DFT results

HfZrBr4 [Pm] | r2SCAN+rVV10 | magnetization M: 0.0 μB per atom